Computed values

2H-MoS2 (P6_3/mmc), neutral Mo monovacancy, +1.5% biaxial strain in the (0001) plane, 24-atom supercell by PBE+D3(BJ) (remark: doubtful: the moment doesn't fit the electron count, so bands are partly filled on this k-mesh) → net μ_spin per cell 1.81 μB, maximum atom-resolved spin moment 0.255 μB
tetragonal ZrAs2S6 (P4_2/m) by r²SCAN → mean high-frequency relative permittivity 6.266, isotropically averaged refractive index n(λ → ∞) 2.503
orthorhombic LiGaSSe(100) surface (Pmn2_1), t_film = 9.7 Å by BLYP (remark: doubtful: it includes the strain energy of another functional's geometry) → surface energy 0.1 J m⁻²
rhombohedral Sn3S2Se4 (R3), 2D form, 1L nanosheet by r2SCAN+rVV10 (remark: doubtful) → conduction band minimum below the vacuum level 5.3 eV
Bi2RuFeO6 (R3) by PBEsol → enthalpy of formation -1.2 eV/atom
La2CdSi (Amm2) by MACE-MPA-0 (machine-learned potential) → V/N 29 Å³/atom
trigonal Ti2SeS2Te (P3m1) by rev-vdW-DF2 (remark: doubtful: it includes the strain energy of another functional's geometry) → enthalpy of formation -1.1 eV/atom
tetragonal TlInTe2, Pb-for-Tl substitution, substituted fraction x = 1/8 by MACE-MPA-0 (machine-learned potential) → substitution energy 0.3 eV
orthorhombic FeNiB (Amm2), Pd-for-Ni substitution (site 2 of 3), substituted fraction x = 1/8 by PBE → cell length a 4.266 Å, lattice parameter b 7.161 Å, unit-cell edge length c 7.173 Å, ⟨dNN⟩ (dopant site, 15-fold coordination) 2.542 Å, volume change per atom 2.488 %
trigonal SnSi2Ge3 (P3m1), Bi-for-Sn substitution, substituted fraction x = 1/4 by PBE → electronic density of states near the Fermi level (within about 0.4 eV) 0.166 states/eV per atom
FeB-type TiSi (Pnma), (010) surface, 7.3 Å film by LDA (remark: doubtful: it includes the strain energy of another functional's geometry) → surface energy 2.3 J m⁻²
ZnAl2O4 spinel (Fd-3m), Ga substituting for Zn, 25% Ga by PBEsol → calculated maximum gap around the Fermi energy 3.405 eV, calculated electronic gap between occupied and empty levels 0.000 eV
rhombohedral Mn2SbPSe6 (R3), 2D form, 2-layer slab by rVV10 → cleaving energy 0.4 J m⁻²
tetragonal beta-Bi2O3(001) surface, t_film = 11.1 Å by PBEsol → avg. NN distance rNN 2.127 Å, distance between the top and bottom atomic planes of the slab 10.67 Å, minimum nearest-neighbour distance 2.087 Å
orthorhombic IrNiSi2 (Pmn2_1) by LDA → electronic density of states near the Fermi level (within about 0.2 eV) 0.185 states/eV per atom
TiGaSb (Fdd2), (100) surface, 5.3 Å film by PBE → avg. NN distance rNN 2.635 Å, distance between the top and bottom atomic planes of the slab 3.670 Å, minimum nearest-neighbour distance 2.611 Å